formula; symmetry; system; functional; result
HfWO₅; C2/m; uniaxial strain ε = +1% along [001]; PET-OMAD-S (machine-learned potential); "E(ε) − E(0) 0.494 meV atom⁻¹; σ_uniaxial (tensile > 0) 1.194 GPa"
beta-chromium heminitride; P3̄1m; uniaxial strain ε = +2% along [11̄00]; PET-OMat-S (machine-learned potential); "E(ε) − E(0) 2.790 meV atom⁻¹; σ_uniaxial (tensile > 0) 4.580 GPa"
V₈Zn; I4/mmm; uniaxial strain ε = +1% along [100]; r²SCAN; "E(ε) − E(0) -0.349 meV atom⁻¹; σ_uniaxial (tensile > 0) 0.043 GPa"
BaSr₂Ti₃O₉; P4/mmm; +1% biaxial strain parallel to (100); PET-OMAD-S (machine-learned potential); "E(ε) − E(0) 2.541 meV atom⁻¹; mean in-plane stress (negative in compression) 3.333 GPa"
ordered TiP₀.₅Sb₀.₅; P6₃/mmc; uniaxial strain ε = -2% along [112̄0]; PET-OMat-S (machine-learned potential); "E(ε) − E(0) 3.379 meV atom⁻¹; σ_uniaxial (tensile > 0) -2.921 GPa"
GeSiO4; I41md; +1.5% biaxial strain in the (001) plane; PBEsol+D3(BJ); "E(ε) − E(0) 4.901 meV atom⁻¹; mean in-plane stress (negative in compression) 6.304 GPa"
TaAs₂ (tantalum diarsenide); C2/m; +2.25% [010]/[001] shear strain; LDA; "E(ε) − E(0) 3.164 meV atom⁻¹; shearing stress 2.567 GPa"
Po₃AsP; P2/c; +2.25% (100) biaxial strain, out-of-plane dimension fixed; rev-vdW-DF2; "E(ε) − E(0) 7.917 meV atom⁻¹; mean in-plane stress (negative in compression) 1.820 GPa"